Within r²SCAN, the (01-18) surface of Nb3Mo4 in R-3m is found to have a vacuum work function of 3.69 eV.
Within r²SCAN, Re₃Ir in #194 is found to have a ΔHf of -0.24 eV/atom.
Within r²SCAN, HfTi4N5 in I4/mmm is found to have a V/N of 10.0 Å³ per atom.
Re2IrAl3Ge2 in P4mm was studied in r²SCAN (remark: the magnetic order is undecided), where its magnetic moment per atom equals 0.01 μB/atom.
PbHfO3 in R3c was studied in r2SCAN with the gap of HSE06, with independent particles, where its extinction coefficient κ of the film at a wavelength of 365 nm equals 0.00 and its thin-film refractive index (n) at λ = 365 nm equals 2.53.
WMoS4 in P-6m2 (temperature: 300) was studied in r2SCAN+rVV10, where its lattice thermal conductivity along the most conductive direction at 300 K (dispersion-corrected r2SCAN) equals 142.8 W/m-K, its r2SCAN-BTE orientationally averaged lattice thermal conductivity at 300 K in the isotopically pure limit equals 121.50 W/m-K, its τ_4ph⁻¹/τ_tot⁻¹ for heat-carrying modes (r2SCAN-BTE, T = 300 K) equals 3.3 %, its thermal-conductivity-weighted median phonon mean free path at 300 K from r2SCAN BTE calculations equals 271.1 nm, its κph,a (300 K, r2SCAN BTE) equals 142.82 W/m-K and its component of the lattice thermal conductivity tensor along b at 300 K (DFT-r2SCAN, BTE) equals 142.82 W/m-K.
Within Boltzmann equation in PET-MAD, on a structure that the potential relaxed and DFT didn't, SiB₄O₈ in #5 (temperature: 300) is found to have an average phonon thermal conductivity at 300 K from Boltzmann transport with an ML potential of 46.60 W/m-K, a κL along the highest-κL direction (BTE, MLIP, 300 K) of 67.44 W/m-K, a lattice contribution to the thermal conductivity at 300 K, minimized over direction (Boltzmann equation, ML interatomic potential) of 36.07 W/m-K, a max-to-min anisotropy ratio of the phonon thermal conductivity at 300 K from BTE calculations with a machine-learned force field of 1.87, a MLIP-BTE average κ_lat at 300 K with no isotope scattering of 47.32 W/m-K and an avg. phonon linewidth/frequency (300 K, BTE, ML potential) of 0.50 %.
The (111) surface of CaNb4O8 in Cm was studied in r²SCAN, where its E_surf equals 0.73 J m-2.